Computed values

r²SCAN+D3(BJ) predicts that C6H2Ga2Cl2O4 [P-1, triclinic] (uniaxial strain ∥ [100]: +1.6%, transverse dimensions constant) has a theoretical band-gap energy of 1.34 eV. DFT-HSE06 gives La2P2Pt [P6_3/mmc, hexagonal] (at the lattice parameters of La2PtAs2) a theoretical band-gap energy of 0.00 eV. OFR2 predicts that AgF6KPt [P312, trigonal] (+2% isotropic strain within the (0001) plane) has a theoretical band-gap energy of 2.16 eV. M11 gives Cd3Be3S2Se4 [P3m1] a theoretical band-gap energy of 6.67 eV.